Calculated properties

We ran SG4 on V2MoRu (space group Fm-3m) and found that its volume is 14 Å³ per atom.

We ran r2SCAN on BaSrAg (space group I4mm) and found that its heat of formation is -0.2 eV per atom.

We ran HSE06 on ScAg3As2O8 (space group C2/m) (+1% uniaxial strain along [010]) and found that its computed band gap is 2.6 eV.

When Ga3AlN2Sb2 (space group Cmm2) is calculated with r2SCAN (remark: without LO-TO splitting), the top zone-centre optical mode is 669 1/cm.

We ran r2SCAN+D3(BJ) on MgCd2S3 (space group Cmc21) and found that its min. optical phonon freq. at Γ (imag. as negative) is 47.20 1/cm, its one-third of the trace of the high-frequency dielectric tensor is 4.747 and its n∞ (orientational average) is 2.179.

When MgCu2GeTeSe3 (space group Cm) is calculated with PBEsol, the volume is 24 Å³ per atom.

When Ba4PoTe3 (space group Pm-3m) is calculated with LDA (VWN), the me* is 0.37 m_0.

When β-AuSe (space group C2/m) is calculated with r2SCAN-L, the mean density of states in a window of roughly ±0.2 eV centred on EF is 0.058 states/eV per atom.